{"formula": "monoclinic sodium nickel iridium oxide (Na2NiIrO4)", "sg": "No. 10", "xc": "r²SCAN+U", "E_form [eV atom⁻¹]": -1.4}
{"formula": "rhombohedral intermetallic V3Mn2Al2", "sg": "No. 166", "xc": "r2SCAN meta-GGA", "E_form [eV atom⁻¹]": -0.3}
{"formula": "monoclinic Cu2SeBr3", "sg": "No. 12", "xc": "r²SCAN+rVV10", "E_form [eV atom⁻¹]": -0.3}
{"formula": "tetragonal intermetallic ZrNbAl", "sg": "No. 139", "xc": "r2SCAN meta-GGA", "E_form [eV atom⁻¹]": -0.3}
{"formula": "tetragonal strontium bismuth phosphide (Sr4BiP2)", "sg": "No. 122", "xc": "r²SCAN+rVV10", "E_form [eV atom⁻¹]": -1.1}
{"formula": "hexagonal zirconium ruthenium aluminum silicide (Zr3RuAl3Si2)", "sg": "No. 189", "xc": "r2SCAN meta-GGA", "E_form [eV atom⁻¹]": -0.8}
{"formula": "orthorhombic radium niobium fluoride (RaNb2F11)", "sg": "No. 72", "xc": "r2SCAN meta-GGA", "E_form [eV atom⁻¹]": -3.5}
{"formula": "cubic rubidium strontium cobalt hydride (RbSrCoH6)", "sg": "No. 216", "xc": "r2SCAN meta-GGA", "E_form [eV atom⁻¹]": -0.4}
{"formula": "tetragonal intermetallic Y3Co2Pd", "sg": "No. 123", "xc": "r2SCAN meta-GGA", "E_form [eV atom⁻¹]": -0.4}
{"formula": "Ag4Au8In", "sg": "Pmm2", "xc": "r2SCAN meta-GGA", "E_form [eV atom⁻¹]": 0.0}
{"formula": "orthorhombic intermetallic Sc2Au3Zn5", "sg": "No. 36", "xc": "r2SCAN meta-GGA", "E_form [eV atom⁻¹]": -0.5}
{"formula": "MnPd14Bi", "sg": "P4/mmm", "xc": "r2SCAN meta-GGA", "E_form [eV atom⁻¹]": -0.2}
{"formula": "orthorhombic magnesium manganese iron oxide (Mg30MnFeO32)", "sg": "No. 47", "xc": "r²SCAN+U", "E_form [eV atom⁻¹]": -3.0}
{"formula": "hexagonal yttrium rhodium tin phosphide (Y3Rh9Sn3P2)", "sg": "No. 189", "xc": "r2SCAN meta-GGA", "E_form [eV atom⁻¹]": -0.9}
{"formula": "orthorhombic lithium rhodium hydride (Li3RhH6)", "sg": "No. 62", "xc": "r2SCAN meta-GGA", "E_form [eV atom⁻¹]": -0.5}
{"formula": "Y5CTe4", "sg": "I4", "xc": "r²SCAN+rVV10", "E_form [eV atom⁻¹]": -1.4}
{"formula": "TiV2Mo6", "sg": "C2/m", "xc": "r2SCAN meta-GGA", "E_form [eV atom⁻¹]": -0.1}
{"formula": "NbVS4", "sg": "Cmm2", "xc": "r²SCAN+rVV10", "E_form [eV atom⁻¹]": -1.1}
{"formula": "monoclinic InNaAs2O7", "sg": "No. 15", "xc": "r2SCAN meta-GGA", "E_form [eV atom⁻¹]": -1.6}
{"formula": "tetragonal zinc cadmium thiocyanate", "sg": "No. 82", "xc": "r2SCAN meta-GGA", "E_form [eV atom⁻¹]": 0.0}
{"formula": "TlBi3O4Br2", "sg": "Amm2", "xc": "r2SCAN meta-GGA", "E_form [eV atom⁻¹]": -1.2}
{"formula": "EuAg4In8", "sg": "I4/mmm", "xc": "r2SCAN meta-GGA", "E_form [eV atom⁻¹]": -0.2}
{"formula": "monoclinic mercury zinc fluoride (HgZnF5)", "sg": "No. 15", "xc": "r2SCAN meta-GGA", "E_form [eV atom⁻¹]": -1.8}
{"formula": "orthorhombic cobalt rhodium telluride (CoRh2Te2)", "sg": "No. 72", "xc": "r2SCAN meta-GGA", "E_form [eV atom⁻¹]": -0.2}